Computed values

We ran r²SCAN on the (001) tetragonal GeScTb surface (I4/mmm, no. 139) (film 7.7 angstroms in thickness) and found that its density of states within about 0.2 eV of the Fermi level is 2.300 states/eV per atom, its spin polarisation near the Fermi level is -63.43 % and its largest spin moment on one atom is 5.808 μB.
When the (100) monoclinic Mg13Mn surface (C2/m, no. 12) (film 12.3 angstroms in thickness) is calculated with GGA-PBEsol (remark: not the ground state), the surface energy is 0.76 J/m2.
We ran r²SCAN on hexagonal AlC2Nb4P (P-6m2, no. 187) and found that its density of states within about 0.4 eV of the Fermi level is 0.368 states/eV per atom.
We ran MACE-MPA-0 (machine-learned potential) on hexagonal AgAlY (P-6m2, no. 187) (remark: without LO-TO splitting) and found that its highest zone-center phonon frequency is 254 cm-1.